{"compound": "monoclinic P21/c ZrO2 with 6.25% cation-site Mn doping and 3.12% of O sites vacant for charge compensation", "system": "cell and ions relaxed to zero stress, single Zr30Mn2O62 SQS cell", "method": "hybrid DFT (HSE06)", "remark": "not checked against measurements", "calculated energy gap (counting any defect levels) [eV]": 3.97}
{"compound": "gas-phase reaction Ta((CH3)3CN)(N(CH3)2)3 → TaH((CH3)3CN)(N(CH3)2)2 + CH3NCH2", "method": "optB88-vdW//PBE0-D3(BJ)", "remark": "the same calculation in ωB97M-V missed its lab check on main-group barriers; the saddle lies below the separated products", "ΔH‡(298 K), single step [kJ mol⁻¹]": 170.1}
{"compound": "clean RuAl(110)", "system": "C atom (bonded to 3 H and C; one of 3 alike) of intact adsorbed tBuNH2, surface concentration Γ = 1.00 nm⁻²", "method": "r²SCAN ΔSCF on r²SCAN+rVV10 geometries", "remark": "its lab check passed, but had no case like this", "binding energy Eb of the carbon 1s level with respect to the Fermi energy after calibration to one experimental line [eV]": 284.74}
{"compound": "TiC", "space_group": "Fm-3m", "system": "interstitial nickel diffusion", "method": "DFT (r2SCAN)", "net Bader charge of the Ni atom in the transition state [e]": -0.01, "m_Ni at the TS [μ_B]": 0.0, "transition-state relaxation volume [Å^3]": 17.1, "shortest Ni–C separation in the transition-state geometry [Å]": 1.78, "shortest Ni–Ti separation in the transition-state geometry [Å]": 1.99}
{"compound": "clean α-Al2O3(0001)", "system": "surface Al atom (bonded to 5 O; 1.5 Å below the adsorbate-free surface's top heavy atom) beside intact adsorbed SiHCl3, surface concentration Γ = 0.73 nm⁻²", "method": "PBEsol ΔSCF on r²SCAN+rVV10 geometries", "remark": "its lab check passed, but had no case like this; its calibration, in a metal, may not carry over; at best metastable, as a reacted form is lower; a bond of the surface opens", "Al 2p3/2 core ionization energy (relative to the vacuum level of the surface with no adsorbate, calibrated using one experimental peak) [eV]": 78.71}
{"compound": "gaseous MnO(OH)", "system": "name: hydroxooxomanganese", "method": "ωB97X-D3(BJ)", "Hirshfeld charge on Mn [e]": 0.61, "Hirshfeld (stockholder) charge of the terminal O directly attached to the central Mn [e]": -0.34, "OH group charge (Hirshfeld) [e]": -0.27, "Mn Hirshfeld spin population": 4.54, "Hirshfeld Nα − Nβ for the terminal O on the central Mn": -0.67, "integrated spin density on the OH ligand (Hirshfeld partitioning)": 0.13}
{"compound": "Li/Ta co-substituted wurtzite GaN with cation-site fractions of 12.5% Li and 12.5% Ta", "system": "cell and ions relaxed to zero stress, single Ga36Li6Ta6N48 SQS cell", "method": "DFT (r2SCAN)", "remark": "not checked against measurements", "basal-plane static dielectric constant at fixed strain": 11.64, "low-frequency dielectric constant for E ∥ c, clamped cell": 22.78}
{"compound": "coherent rutile TiO2/GeO2 multilayer with periodic (100) stacking", "system": "2 and 2 cation planes in turn, stress-free, space group Pmn21, the ideal rutile cell's axes", "method": "PBEsol on r²SCAN+rVV10 geometries", "remark": "this method missed its lab check", "electronic contribution to the permittivity along a": 5.49, "high-frequency dielectric constant along b": 5.55, "c-axis electronic dielectric constant": 6.80}
{"compound": "an O vacancy with added F near the interface of HfO2/SiO2 on Si0.75Ge0.25(001) strained to Si", "system": "0.1 Å into the amorphous SiO2 from interface 1, the upper (001) face of Si0.75Ge0.25 against SiO2", "method": "hybrid DFT (HSE06)", "remark": "one site in one model", "total spin magnetic moment (q = 0) [μ_B]": 1, "shortest bond length of the F atom, to Si, charge state 0 [Å]": 1.618, "IAO partial charge on F (charge state 0) [e]": -0.55, "highest Hirshfeld atomic spin density, on Si, q = 0 [μ_B]": 0.47}
{"compound": "amorphous oxide of In and Ga in the atomic ratio 3:1", "system": "O atom (bonded to 3 In; to 4 In without the defect; 2.87 Å from the defect) at interstitial H (charge -1; as a hydroxyl; nearest metals In at 2.6 Å, In at 2.7 Å, In at 2.8 Å, In at 2.9 Å and In at 3.1 Å)", "method": "DFT (r2SCAN)", "remark": "not checked against measurements; a learned potential made the glass; it may ionize in a larger cell; metals trap two of the electrons, and in HSE06 such forms are almost never as stable as charge +1; without the cell's charged background, about 0.2 eV higher per unit of positive charge; with the core hole its sign may differ", "initial-state contribution to the O 1s binding energy shift from the average over O atoms in the defect-free film [eV]": -0.61, "O 1s binding energy shift in the initial-state approximation, relative to the same atom without the defect [eV]": -0.72}
{"compound": "a-Al2O3 on a-SiO2", "system": "Si atom (bonded to 4 O at 1.55 to 1.76 Å; 2.3 Å from the defect's centre; 0.2 Å into the amorphous Al2O3 from the interface) at an O vacancy with added H (charge +3; 1.9 Å into the amorphous Al2O3 from the interface) in a stack", "method": "PBEsol ΔSCF on HSE06 geometries", "remark": "atoms' shifts narrowly missed their lab check; one small model of the interface; includes a wider rearrangement of the stack; atoms move off their sites; the passivant doesn't stay bonded at the defect; the frozen core made Si's shifts 12% too large in test molecules; includes this model's interface dipole", "Si 2p CLS vs. mean BE inside defect-free a-SiO2 [eV]": 1.38, "initial-state component of the Si 2p binding-energy shift, referenced to the average peak position inside the pristine a-SiO2 [eV]": 1.58, "final-state shift ΔEFS(Si 2p) vs. the mean line inside a-SiO2 without the defect [eV]": -0.20}
{"compound": "bare Cu(111) slab", "system": "RuO4 adsorbed on a full inhibitor layer of hexanethiol (bound by HexSH → C6H13S* + ½ H2; 6.1 per nm²), supercell area of 1.48 nm²", "method": "r²SCAN+rVV10", "remark": "the adsorbed precursor has a lower state, perhaps behind a barrier", "shortest oxygen–hydrogen distance, from the molecule to an inhibitor [Å]": 2.50, "precursor Ru height above the top non-hydrogen atom of the undisturbed layer [Å]": 3.1, "adsorbate net charge from Bader analysis [e]": -0.39}
{"compound": "CuAl2", "space_group": "I4/mcm", "system": "N migration by the interstitial mechanism, at the highest saddle for diffusion along [001], N next to 5 Al", "method": "DFT (r2SCAN)", "remark": "rough, from a coarse k-mesh", "defect relaxation volume [Å^3]": 7.6}
{"compound": "InF3(01-12) facet", "system": "reaction In* + 3 F* + 3 Hhfac(g) → In vacancy + In(hfac)3(g) + 3 HF(g) at a top In atom (originally bonded to 6 F), cell area 1.17 nm²", "method": "r²SCAN+rVV10", "remark": "this method missed its lab check on which materials etch", "overall energy of reaction per atom etched [eV]": 3.03}
{"compound": "rhombohedral TiBaO3", "system": "substitutional arsenic impurity at the barium site (As_Ba)", "method": "r²SCAN with HSE06 band edges", "remark": "such peaks were too low in GaN", "Eem (radiative e⁻ capture, initial charge +3) [eV]": 2.23}
{"compound": "single Cu adatom on the Ta_0.75Zn_0.25 top layer of Ta(110)", "method": "DFT (PBEsol)", "remark": "not checked against measurements; the added element's arrangement is assumed", "lowest-barrier direction's hop activation energy [eV]": 0.492, "Ea (exchange mechanism, adatom with surface atom) [eV]": 0.835}
{"compound": "isolated neutral Rb–Ru diatomic system", "system": "pair potential normalized to the Coulomb repulsion of the bare nuclei, lowest electronic state obtained", "method": "scalar-relativistic r²SCAN", "remark": "not checked against measurements", "Coulomb screening function at an internuclear distance of 0.3 Å": 0.127, "Coulomb screening function at an internuclear distance of 0.35 Å": 0.0997, "Coulomb screening function at an internuclear distance of 0.4 Å": 0.0808, "Coulomb screening function at an internuclear distance of 0.45 Å": 0.0646, "Coulomb screening function at an internuclear distance of 0.5 Å": 0.0512, "Coulomb screening function at an internuclear distance of 0.6 Å": 0.0340}
{"compound": "gas-phase dissociative electron attachment e⁻ + Co(CO)2(NO)(CNMe) → Co(CO)(NO)(CNMe)⁻ + CO", "system": "CNMe: methyl isocyanide", "method": "ωB97M-V//ωB97X-D3(BJ)", "remark": "not checked against measurements; the double hybrid and the other functionals disagree; spin-contaminated", "0 K thermochemical limit for the reaction [eV]": 0.17}
{"compound": "Ruddlesden-Popper Ca2ZrO4", "system": "(001) film at 0% biaxial strain, space group Pbca, the ideal Ruddlesden-Popper cell's axes a ≤ b, single domain at 0 K and fixed strain", "method": "r²SCAN+rVV10 with PBEsol's Born charges and ε∞", "remark": "not checked against measurements", "secant permittivity along the film normal between ±1 MV/cm": 14.7, "out-of-plane ΔP at 1 MV/cm [μC/cm2]": 1.21, "dielectric energy storage density under a field of 1 MV/cm perpendicular to the film [J/cm³]": 0.60}
{"compound": "wurtzite GaN", "space_group": "P6_3mc", "system": "interstitial fluorine atom next to a substitutional magnesium impurity at the gallium site (F_i–Mg_Ga), in the q = -2 charge state", "method": "DFT (r2SCAN)", "remark": "such values missed their lab check", "initial-state N 1s core-level binding energy shift relative to the pristine crystal for an atom 2.0 Å from the defect center [eV]": -1.82, "initial-state contribution to the N 1s XPS binding-energy shift from the pristine crystal, averaged over 2 atoms 2.1 Å from the defect centre [eV]": -1.96, "initial-state chemical shift of the nitrogen 1s binding energy, referenced to the perfect host, for the atom with the 3rd highest value among 3 distinct kinds located 3.0 Å from the centre of the defect [eV]": -1.41, "initial-state ΔEB(N 1s) w.r.t. perfect crystal (one atom at r = 3.0 Å from defect center, 2nd highest value of 3 site types at this r) [eV]": -1.13, "initial-state N 1s core-level binding energy shift relative to pristine bulk, averaged over 2 atoms at 3.0 Å from the defect center (highest value among 3 inequivalent site types at that distance) [eV]": -1.06}
{"compound": "one B atom on free-standing monolayer h-BN with a divacancy", "method": "r²SCAN+rVV10", "remark": "r2SCAN+rVV10 missed the one such barrier measured; changing places with one of the sheet's atoms may be far easier", "saddle-point energy for passage through the sheet relative to the isolated atom [eV]": -10.36, "energy relative to an adatom on the pristine sheet (at the transition state for passing through) [eV]": -9.73}
{"compound": "amorphous Si3N4, surface groups: 4.3 NH2/nm² + 4.3 NH/nm²", "system": "reaction N-H* + Ru(tmm)(CO)3 → N-Ru(CO)3(tmm·H)* (Ru(tmm)(CO)3 = tricarbonyl(trimethylenemethane)ruthenium) at a full inhibitor layer of benzoic acid (bound by PhCOOH + NH2* → C7H5O2* + NH3; 4.3 per nm²), less one molecule per cell,, supercell area of 1.16 nm²", "method": "optB88-vdW//r²SCAN+rVV10", "remark": "not checked against measurements; from a constrained structure, not a true saddle; its edge-sharing tetrahedra may be unusually reactive; one patch of a glass that a learned potential made; the slab has a lower form; the true top may be higher", "energy of the transition state with respect to the separated reactants [eV]": 2.04, "Ea from the adsorbed state [eV]": 2.79, "TS energy on the inhibited surface relative to that on the uninhibited surface, each at its best site [eV]": 1.91}
{"compound": "gas-phase dissociative electron attachment e⁻ + BMe(OH)2 → BMe(OH) + OH⁻", "method": "CCSD(T)//ωB97X-D3(BJ)", "remark": "not checked against measurements", "0 K thermochemical limit for the reaction [eV]": 4.54}
{"compound": "β-Ga2O3", "system": "substitutional tungsten impurity at the gallium site (W_Ga), ground-state configuration in each charge state", "method": "DD-r²SCAN", "remark": "not checked against measurements", "relaxation volume in charge state +2 with the Fermi level at the valence band maximum [Å^3]": 5.0, "charge-state +2 relaxation volume, Fermi level pinned to the conduction band edge [Å^3]": 19.4}